Simulation summary

## diamond (C), nearest-neighbor Sn_C–V_C pair, charge -1, spin 1/2, about C2h symmetry, nucleus: C with 3 C at 1.51 to 1.52 Å and 1 Sn at 2.09 Å, with the most spin, mean of 4 alike
HSE06 results
¹³C hyperfine A-tensor eigenvalue closest to zero: 46.6 MHz
intermediate-magnitude principal value of the ¹³C hyperfine tensor: 46.9 MHz
¹³C hyperfine principal value Azz (largest in magnitude): 116 MHz
core spin-polarisation contribution to the ¹³C Fermi contact term: -26.5 MHz

## 4H-CSi, nearest-neighbor Mg_Si–Si_C pair, 4H polytype, charge +3, spin 1/2, on the quasi-cubic site of C and the quasi-cubic site of Si, about Cs symmetry, nucleus: C with 4 Si at 1.83 to 1.89 Å, 1.83 Å from the atom with the most spin, mean of 2 alike
HSE06 results
¹³C hyperfine A-tensor eigenvalue closest to zero: 9.02 MHz
intermediate-magnitude principal value of the ¹³C hyperfine tensor: 9.18 MHz
¹³C hyperfine principal value Azz (largest in magnitude): 23.4 MHz
core spin-polarisation contribution to the ¹³C Fermi contact term: -4.45 MHz

## BN in F-43m, nearest-neighbor C_N–V_N pair, charge +1, spin 1/2, about Cs symmetry, nucleus: C with 4 B at 1.49 to 1.62 Å, part of the defect, 4.1 Å from the atom with the most spin
HSE06 results
¹³C hyperfine A-tensor eigenvalue closest to zero: -3.59 MHz
intermediate-magnitude principal value of the ¹³C hyperfine tensor: -3.78 MHz
¹³C hyperfine principal value Azz (largest in magnitude): 9.66 MHz
core spin-polarisation contribution to the ¹³C Fermi contact term: -4.12 MHz